LDA gives chalcopyrite ZnGeSb₂ a compression modulus of 60 GPa.

optB88-vdW predicts that RhCo₂Al₄ (space group R3̄m) has a density of electronic states g(E) within roughly 0.4 eV on either side of the Fermi level of 0.574 states/eV per atom.

rVV10 gives Ta substituting for Hf in HfTiTe4 (space group P2/m) (1 in 4) a density of electronic states g(E) within roughly 0.4 eV on either side of the Fermi level of 0.545 states/eV per atom.

r2SCAN+D3(BJ) predicts that a freestanding sheet of HgHI (space group P1) (2 layers) has an effective mass of electrons of 0.34 mₑ.

SevenNet-l3i5 (machine-learned potential) gives Ru₃Ir₂Ni (space group P3m1) a formation energy per atom of 0.08 eV per atom.

PBEsol gives Hg₂Mo₂Ni₃Ir (space group I4mm) a formation energy per atom of 0.05 eV per atom.

r²SCAN gives Co₄PtNiAl₂ (space group C2/m) a density of electronic states g(E) within roughly 0.4 eV on either side of the Fermi level of 0.779 states/eV per atom, a spin polarization near the Fermi level of -60.53 % and a largest single-site spin moment (m_max) of 1.661 Bohr magnetons.

r²SCAN predicts that RhPt₅ (space group Cmmm) has a density of electronic states g(E) within roughly 0.2 eV on either side of the Fermi level of 1.779 states/eV per atom.

mBEEF predicts that a (110)-oriented surface of Sc₂ZnAl (space group P4/mmm) (7.0 Å film) (remark: doubtful: it includes the strain energy of another functional's geometry) has a surface energy γ of 1.38 J/m².

r2SCAN+rVV10 gives a (112̄0)-oriented surface of ScCuOS (space group R3̄m) (7.2 Å film) an ionization potential of 5.04 eV.

r2SCAN+rVV10 gives Cd substituting for Cr in C15 NbCr2 (space group Fd-3m) (1 in 16) a density of electronic states g(E) within roughly 0.4 eV on either side of the Fermi level of 0.901 states/eV per atom.

HSE06 gives a (101̄0)-oriented surface of Li₂IrSi₃ (space group P6₃/mmc) (4.3 Å film) (remark: doubtful) a density of electronic states g(E) within roughly 0.2 eV on either side of the Fermi level of 0.222 states/eV per atom.